DFT results

With DFT (r2SCAN), we obtain for tetragonal CoRuIr2 (space group P4/mmm, #123) an on-site magnetic moment m_Co of 1.98 Bohr magnetons, an on-site magnetic moment m_Ru of -0.30 Bohr magnetons and an on-site magnetic moment m_Ir of 0.27 Bohr magnetons.
With DFT (r2SCAN), we obtain for ZrTi3Zn8 (space group P3m1) an on-site magnetic moment m_Zr of 0.50 Bohr magnetons.